Simulation summary

## ScNaCs2F6 [P4/mmm, No. 123]
PET-MAD-S 1.6 (machine-learned potential) results
atomic volume: 17 Å³ per atom